Simulation summary

| Compound | Method | Remark | Point-defect segregation energy from bulk TiN (negative if exothermic) [eV] |
|---|---|---|---|
| diffusion of the N vacancy along the Σ11 (113)[1-10] symmetric tilt grain boundary in rock-salt TiN | DFT-PBEsol | not checked against measurements | 0.07 |